DFT results

According to PBEsol, a single Ta adatom on α-cristobalite SiO2(101) with 4.9 F per nm² (without surface reaction) (remark: the same calculation in r2SCAN+rVV10 missed its lab check; rests on an intact structure that is metastable against reacting with the surface) has an energy released on adsorbing a free atom from vacuum (positive if exothermic) of 0.10 eV.

According to PBEsol, vacancies created by randomly removing W atoms in tetragonal Si2W (space group I4/mmm) (37% of W sites, equivalent to 12.2 per 100 total lattice sites) (remark: many defects may have changed form on relaxing; a cell changed shape, which a film might not allow) has a g(EF), electronic density of states per atom at the Fermi level of 0.22 states/(eV atom).

At the optB88-vdW on rev-vdW-DF2 geometries level, an ordered monolayer of the phosphonic acid C10H6F17O3P (R-PO(OH)2 → RPO3H* + ½ H2, R = 1H,1H,2H,2H-perfluorodecyl) on pristine TiN(100) (remark: this kind of calculation missed its lab check) shows a most stable coverage by energy per molecule (among 2.8, 3.2 and 3.74) of 3.20 molecules/nm².

At the HSE06 on r²SCAN geometries level, a Zn atom (bonded to 4 O at 1.88 to 2.02 Å) in InGaZnO4 (amorphous, low density, 5.24 g/cm³) (sample 1, generated by quenching, no defect introduced) (remark: such values missed their lab check; a learned potential made the glass) shows a ⁶⁷Zn quadrupole coupling C_Q (eQV_zz/h) of -19.7 MHz.

According to DD-r²SCAN, Mn_Ga in β-Ga2O3 (Ga site with O coordination number 6 and average bond distance 2.00 Å, supercell moment 3 μB for charge +1, 4 μB for charge 0) (remark: such values missed their lab check) has a Franck–Condon shift dFC in charge state +1, from the geometry of charge state 0 of 1.29 eV, a Huang-Rhys parameter for charge state +1, from the relaxed geometry of charge state 0 of 24, a ħω_eff, charge state q = +1, along the +1/0 configuration coordinate of 49 meV, a Franck–Condon shift dFC in charge state 0, from the geometry of charge state +1 of 1.41 eV, a Huang-Rhys parameter for charge state 0, from the relaxed geometry of charge state +1 of 29 and a ħω_eff, charge state q = 0, along the +1/0 configuration coordinate of 44 meV.

According to r2SCAN, Al on Hf's site next to N on O's site in monoclinic HfO2 (space group P21/c) (in its lowest form at each charge) (remark: not checked against measurements) has a P_min (q = +2, EF at VBM), lowest principal value of the elastic dipole tensor Pij (P > 0 for expansion) of -7.3 eV, an intermediate principal value of the elastic dipole tensor (positive = expansive) for charge state +2, Fermi level at the VBM of 1.3 eV and a largest principal value of the elastic dipole tensor in charge state +2 with the Fermi level at the VBM (positive for lattice expansion) of 3.8 eV.

According to rev-vdW-DF2, the dissociation of adsorbed SiHF3 into adsorbed SiF3 and H on Mo(111) (remark: this method missed its lab check; it probably has a faster way to split; no saddle was found on the path) has a barrier along the proposed path, relative to the adsorbed reactant of 0.06 eV and an E_max of the proposed path vs. gas-phase reactant of -0.26 eV.

According to HSE06, tetragonal P42/nmc HfO2 with In and Ta substituting 6.25% and 6.25% of the cations, respectively (fully relaxed, single Hf28In2Ta2O64 SQS) (remark: not checked against measurements; the tetragonal cell is distorted, and is tetragonal only on average) has a direction-averaged optical permittivity of 4.41.

According to PBE0-D3(BJ)//ωB97X-D3(BJ), the gas-phase dissociative ionization e⁻ + SiH2(OSiMe3) → SiH2⁺ + OSiMe3 + 2 e⁻ (remark: not checked against measurements) has a thermodynamic energy threshold E_thr at 0 K of 13.47 eV.

According to HSE06 (partly with r²SCAN force constants) + T-matrix and Boltzmann transport, I_C in β-CSi (charge state +3, free-carrier scattering neglected) (remark: the same calculation in r2SCAN missed its lab check on dopants that give free carriers; the defect's scattering is probably a little low; may not be converged in the phonon mesh; from a small supercell, whose images affect the defect strongly) has a lattice thermal conductivity κL (300 K, 1e17 defects/cm³) of 535 W/mK, a κ_lat(300 K) at a defect concentration of 1×10¹⁸ cm⁻³ of 498 W/mK, a κ_lat(300 K) at a defect concentration of 1×10¹⁹ cm⁻³ of 378 W/mK and a lattice thermal conductivity at 300 K for a defect concentration of 1 × 10²⁰ cm⁻³ of 173 W/mK.

At the HSE06+rVV10 on r²SCAN+rVV10 geometries level, one K atom on a free-standing h-BN sheet, one layer thick, with a 21.8° grain boundary built from 5-7 dislocation cores with B-B bonds (adsorbed state reached from the upper face, periodic substrate layer of 96 atoms) (remark: the cell has a second, opposite boundary) shows an energy of the highest occupied state referenced to the atom-side vacuum level of -2.38 eV and a bottom empty electronic level, measured from the vacuum level on the side where the atom sits of -1.60 eV.

According to r2SCAN, antipolar orthorhombic (Pbca) ZrO2 with Y on 12.5% of the cation sites and compensating vacancies on 3.12% of the O sites, with the dopants filling adjacent cation planes in turn, normal to the polar phase's c axis (Zr28Y4O62 cell at its equilibrium lattice parameters) has a shortest pseudocubic lattice parameter of 5.098 Å, a bpc (apc ≤ bpc ≤ cpc) of 5.159 Å and a largest of the three pseudocubic cell lengths of 5.264 Å.

At the RPBE//r²SCAN+rVV10 level, the etch step (*N)2(*NH)SiF + HCl(g) → (*N)2SiClF···*NH2 (HCl adding across the Si-N back bond (to *NH)) on (0001)-oriented β-Si3N4 capped with F and NH at respective areal densities of 6.0 and 6.0 per nm² (A_cell = 1.50 nm²) (remark: not checked against measurements) shows a reactant adsorption energy (negative if bound) of 0.07 eV and an energy of reaction (infinitely separated reactants to product) of 1.40 eV.

At the r2SCAN level, Ge diffusion by exchange with a vacancy in tetragonal MoSi2 (space group I4/mmm) (Si-substitutional, in a pair with V_Si, rich limits at Δμi = 0 or zero vacancy formation energy, whichever is reached first, without other compounds) (remark: this method missed its lab check; may not be converged with the cell's size; diffusion in real samples may be far faster) shows a diffusion activation energy at the equilibrium vacancy concentration under Mo-rich conditions of 2.20 eV and a diffusion activation energy at the equilibrium vacancy concentration under Si-rich conditions of 2.91 eV.

At the r2SCAN level, Cr_Ta in orthorhombic N5Ta3 (8f position, CN = 6 (N), average neighbour distance 2.09 Å) shows a Bader charge of the Cr atom in charge state +1 of 1.91 e, a Bader charge of the Cr atom in charge state 0 of 1.86 e, a Bader charge of the Cr atom in charge state -1 of 1.81 e and a Bader charge of the Cr atom in charge state -2 of 1.67 e.

At the rev-vdW-DF2//r²SCAN+rVV10 level, initially bare Ru(0001), after adsorbing 1.3 F per nm² (0.76 nm² cell) (remark: r2SCAN+rVV10 missed its lab check on level shifts) shows an electronic work function of 5.41 eV and a change in surface work function compared with the surface before modification of 0.17 eV.

At the r2SCAN level, an O vacancy with added N near the interface of monoclinic HfO2(001) on amorphous SiO2 (0.2 Å into the monoclinic HfO2 from interface 1) (remark: one site in one model; a metastable level in HSE06; includes a wider rearrangement of the stack; the same calculation in HSE06 missed its lab check) shows a (+1/0) charge transition level above the VBM of monoclinic HfO2 of 2.02 eV.

According to r²SCAN+rVV10, the removal of one surface atom as SiF2(g) on partially F-substituted Si(100)-(2×1):H (one H per dimer atom, 3.4 H nm⁻² exchanged for F) (1.18 nm² slab cell) (remark: not checked against measurements; an upper bound) has a lowest removal energy found among the sites, with any ligands supplied by the surface of 5.36 eV.

According to rev-vdW-DF2, N/PtSi(011), Si-terminated, axes b < a < c (slab cell with a surface area of 1.58 nm²) (remark: the surface itself rearranges; at best metastable in rev-vdW-DF2; may be far too high, as forms that rebuild the surface were set aside) has a work function at a coverage of 5.7 per nm² of 5.81 eV, a q_Bader per adsorbate (average, 5.7 nm⁻²) of -1.84 e, a work function at a coverage of 8.2 per nm² of 6.32 eV and a q_Bader per adsorbate (average, 8.2 nm⁻²) of -1.79 e.

At the r²SCAN + Landauer transport level, the Σ75 52.2° asymmetric (3 -4 0)/(2 -11 10) GB in fcc Rh with segregated H (lowest-energy solute arrangement identified, 3.69 per nm²) (remark: this method missed its lab check on pure metals' clean boundaries) shows an increase in resistance-area product over the clean boundary of 0.014 fΩ m², a resistance–area product (RA) of 0.428 fΩ m², a R̄ (incident from (3 -4 0) grain) of 50.2 %, a R̄ (incident from (2 -11 10) grain) of 49.6 % and a Landauer–Büttiker conductance per unit area of 1.166 ×10¹⁵ S/m².

At the r2SCAN level, F_i in tetragonal Al2Cu (space group I4/mcm) (ground-state site, F–Al coordination number 2, fluorine uptake from HF with H2 evolution) (remark: not checked against measurements) shows an E_sol (no ZPE) of -0.34 eV and a zero-point-corrected energy of solution ΔE_sol of -0.40 eV.

At the RPBE + harmonic transition-state theory on rescaled r²SCAN geometries and vibrations level, F migration by the interstitial mechanism in TaN (space group P-62m) (on the way F takes a site of N and pushes that atom out, in the fastest direction, along [001], under 1 bar of F2, as if the solution stayed dilute and no compound formed) (remark: not checked against measurements; a lower path may have been missed) shows a common logarithm of the permeability coefficient in atoms per metre per second at 400 °C of -10.0 and a common logarithm of the permeability coefficient in atoms per metre per second at 800 °C of 0.5.

According to HSE06 on r²SCAN geometries, an O atom (bonded to 1 In, 1 Ga and 2 Zn; 3.10 Å from the defect) at an O vacancy holding two H (charge 0; as two H on metals; the missing O was bonded to 3 In and 1 Ga; nearest metals Ga at 1.9 Å, In at 2.3 Å, In at 2.3 Å, In at 2.4 Å and In at 3.5 Å) in amorphous phase of In-Ga-Zn-O with 5:1:3 cation stoichiometry (remark: such values missed their lab check; a learned potential made the glass) has a ¹⁷O quadrupolar coupling constant C_Q of 2.61 MHz.

At the LAK on r²SCAN geometries level, an O atom (of a hydroxyl; neighbours Zn at 2.04 Å (which has 4 O), In at 2.13 Å (5 O), Zn at 2.36 Å (5 O); H at 0.971 Å; 0.97 Å from the defect) at interstitial H (charge +1; as a hydroxyl; nearest metals Zn at 2.4 Å, Zn at 2.5 Å, In at 2.6 Å, Zn at 2.7 Å and Zn at 3.0 Å) in amorphous In-Ga-Zn oxide (In:Ga:Zn = 1:3:2) (remark: such values missed their lab check; a learned potential made the glass) shows a ¹⁷O quadrupolar coupling constant C_Q of -6.27 MHz and a quadrupolar asymmetry parameter ηQ of 0.69.

According to LC-ωPBE-D3(BJ)/SMD//B3LYP-D4, the aqueous-phase reaction between HF and SiF2(NHSiH3)2 forming SiF3(NHSiH3) and SiH3(NH2) (non-ionized species at 1 mol·L⁻¹ in pure water, solvent not modeled explicitly) (remark: checked against only a few measurements; the continuum hydrates HF too weakly) has a reaction Gibbs energy ΔrG at 25 °C of -46.9 kJ/mol.

At the harmonic transition-state theory on rev-vdW-DF2 level, the reaction BBB* → B2* + B* on Al/Co-terminated CoAl(110) (remark: this method missed its lab check on barriers; the saddle has no imaginary mode on a rigid slab) shows a log10(k1/s⁻¹), forward step, T = 200 °C of 0.7, a log10(k1/s⁻¹), forward step, T = 300 °C of 2.8 and a log10(k1/s⁻¹), forward step, T = 400 °C of 4.3.

According to PBEsol, the band of the bend of GeH bonded to three Si (mixed with the bend of GeH bonded to two Ge and Si; 2 modes per cell) on Si0.5Ge0.5(100), with OH on each dimer's Si and H on its Ge, on alternate sides of the row (1.2 nm² per periodic cell) (remark: not checked against measurements; one random arrangement of the alloy; rough, from few k-points) has a sum of the two in-plane components of the infrared intensity per cell of 340 km/mol.

According to r2SCAN, a free-standing 3.1 nm thick (111) film of Cu (space group Fm-3m) (15 atomic layers, with 9 F atoms/nm² adsorbed in an ordered layer on the top face) (remark: this method missed its lab check on elements' work functions) has a work function Φ averaged over both faces of 5.72 eV.

According to transition-state theory on rev-vdW-DF2//r²SCAN+rVV10, bis(acetylacetonato)dioxomolybdenum adsorbed on a full inhibitor layer of aniline (bound by aniline → C6H6N* + ½ H2; 2.0 per nm²) on bare W(110) (1.48 nm² cell, gas at 10 Pa) (remark: not checked against measurements; with estimated vibrations) has a log10 of the equilibrium fractional coverage of the molecular (non-dissociated) precursor state at 250 °C, ignoring its reactions of 0.0.